First-principles data

r2SCAN predicts that the (10-14) Th3CeO8 surface (R-3m) has a valence band maximum below the vacuum level of 6.18 eV. r2SCAN+rVV10 predicts that the (100) pyrite PtP2 surface has a valence band maximum below the vacuum level of 5.63 eV. r2SCAN+rVV10 gives the (0001) Be2MgAs2 surface (P-3m1) a valence band maximum below the vacuum level of 4.71 eV. r2SCAN+rVV10 gives the (10-1) MnTl2Cl4 surface (P2_1/m) a valence band maximum below the vacuum level of 5.89 eV. r2SCAN gives the (11-20) ordered Cd0.2Zn0.8S surface (P3m1) a valence band maximum below the vacuum level of 6.27 eV. r2SCAN gives the (011) La2Se3O9 surface (Pnma) a valence band maximum below the vacuum level of 6.98 eV. r2SCAN+U predicts that the (001) surface of K2MnV2O7 (P-421m) has a valence band maximum below the vacuum level of 3.52 eV. r2SCAN predicts that the (001) surface of Cs2MgCl4 (I4/mmm) has a valence band maximum below the vacuum level of 6.06 eV. r2SCAN gives the (010) Sn4C2O12P2 surface (P2_1/c) a valence band maximum below the vacuum level of 6.27 eV. r2SCAN+rVV10 gives the (010) Ag3Er2CsTe5 surface (Cmcm) (remark: 4f levels left out) a valence band maximum below the vacuum level of 3.24 eV. r2SCAN predicts that the (001) TaCu2AgSe4 surface (P-42m) has a valence band maximum below the vacuum level of 4.46 eV. r2SCAN gives the (100) surface of GeSeS (I212121) a valence band maximum below the vacuum level of 6.09 eV.